First-principles data

Au₂Ag₂GaSn₇ (space group Cm) (closely spaced dopants) was studied in rev-vdW-DF2 (remark: doubtful: it includes the strain energy of another functional's geometry), where its E_int of the pair (< 0 for attraction) equals -0.039 eV.
La3Y6In9Bi2Te16 (space group P1) (far pair) was studied in PET-OMat-S (machine-learned potential), where its E_int of the pair (< 0 for attraction) equals 0.099 eV.
Pt16Au2Ag9 (space group C2/m) (far pair) was studied in HISS (remark: doubtful: it includes the strain energy of another functional's geometry), where its E_int of the pair (< 0 for attraction) equals 0.028 eV.
Within TPSSh, Ag₄Bi₂Sb₂TeSe₇ (space group P2/m) (long dopant–dopant distance) (remark: doubtful: it includes the strain energy of another functional's geometry) is found to have an E_int of the pair (< 0 for attraction) of 0.023 eV.